{"compound": "orthorhombic BaPbHf₂O₆", "space_group": "Pmm2, No. 25", "method": "PBEsol", "average electron effective mass [m_0]": 0.95}
{"compound": "ZrMoWO8", "space_group": "Cm", "system": "+0.75% uniaxial strain along [010]", "method": "GLLB-SC", "remark": "doubtful", "average electron effective mass [m_0]": 1.25}
{"compound": "triclinic C₁₀H₁₄MgN₄O₈", "space_group": "P-1, No. 2", "method": "r2SCAN+D3(BJ)", "remark": "doubtful", "average electron effective mass [m_0]": 3.24}
{"compound": "trigonal Cd₆S₅Se", "space_group": "P31m, No. 157", "method": "vdW-DF-cx", "average electron effective mass [m_0]": 0.11}
{"compound": "C2Cl4N3P", "space_group": "Cmcm", "method": "HSE06+D3", "remark": "doubtful", "average electron effective mass [m_0]": 4.64}
{"compound": "monoclinic BeAs₂", "space_group": "C2/c, No. 15", "method": "LAK", "average electron effective mass [m_0]": 0.41}
{"compound": "monoclinic ScOI", "space_group": "C2/m, No. 12", "system": "-2% biaxial strain parallel to (100)", "method": "r2SCAN+D3(BJ)", "average electron effective mass [m_0]": 1.53}
{"compound": "C₃NH₅Cl", "system": "two-dimensional crystal", "method": "HSE06", "remark": "doubtful: two programs disagree under PBEsol", "average electron effective mass [m_0]": 5.62}
{"compound": "monoclinic MgCdMo₂O₈", "space_group": "P2, No. 3", "method": "r2SCAN+rVV10", "average electron effective mass [m_0]": 1.77}
{"compound": "14H-SiC", "space_group": "P3m1, No. 156", "observed": "SiC (α, wurtzite, P63mc): electron mass = 0.6 m_e", "method": "HSE06", "average electron effective mass [m_0]": 0.46}
{"compound": "rhombohedral C₃H₁₂AlN", "space_group": "R3m, No. 160", "system": "under an applied pressure of 1 GPa", "method": "rVV10", "remark": "doubtful: two programs disagree under rVV10", "average electron effective mass [m_0]": 1.73}
{"compound": "monoclinic C₆Br₄O₆Ru₂", "space_group": "C2/m, No. 12", "system": "sheared by +3.6% between the [100] and [010] axes", "method": "rVV10", "remark": "doubtful", "average electron effective mass [m_0]": 3.30}